LaAuCdSb2 (P3m1) by DFT-r2SCAN => lowest optical phonon at the zone centre (negative if imaginary) 47.49 cm⁻¹